(H3C)3Si-CF3 splitting off CF2 | MP2 (Psi4) | reaction barrier 1.734 eV | ΔE 0.880 eV
reaction between F2(H3SiO)Si-OCF3 and HF | B3LYP-D4 (Psi4, basis: jun-cc-pV(Q+d)Z) | reaction barrier 1.123 eV | ΔE -0.401 eV